| Crystal | Symmetry | Case | Method | Remark | Result |
|---|---|---|---|---|---|
| Au2GeSb | Pmmn | (100) surface, 12.5 Å film | r2SCAN+SOC | - | vacuum work function 4.60 eV |
| Sc10In3Sb3 | P-62m | - | HSE06 | - | N(E) within ~0.4 eV of EF 0.506 states/eV per atom |
| K3NaMo2O8 | P-3m1 | S substituting for O (3-fold site), 1 in 24 | r2SCAN+D3(BJ) | - | substitution energy 2.21 eV |
| Cs2NbClI5 | I4mm | Br substituting for Cl, 1 in 4 | r²SCAN | - | substitution energy 0.37 eV |
| MgCuO2 | P4/mmm | - | r2SCAN-L | - | calculated band gap 0.00 eV |
| Mg2InSbN4 | Pmn21 | - | DSH | - | calculated largest eigenvalue gap in the neighborhood of the Fermi level 2.711 eV; calculated electronic gap between occupied and empty levels 2.711 eV |
| MoAl12 | Im-3 | Mo-site vanadium, on 1 of 4 sublattice sites | r2SCAN+SOC | doubtful | substitution energy 0.57 eV |
| Sr2Ir4ZnSn3 | P-4m2 | neutral Sr vacancy defect (VSr), vs. pure elements, 30 atoms/cell | r²SCAN | - | formation enthalpy 3.82 eV |
| YScAu2Ga2 | P-3m1 | (11-20) facet, d_slab = 8.8 Å | r²SCAN | - | surface energy 1.54 J m⁻² |
| Nb5Te4 | I4/m | - | MACE-MPA-0 (machine-learned potential) | - | B0 96 GPa |
| Mg6LaSc | P4/mmm | neutral Mg vacancy (next to 2 La, 10 Mg and 2 Sc), 32-atom cell | HSE06 | - | N(E) within ~0.4 eV of EF 0.495 states/eV per atom |
| MgZnGa2Al2O8 | Imm2 | - | GGA-PBEsol | - | mean interatomic distance between zinc and its 4 nearest neighbouring atoms 1.965 Å |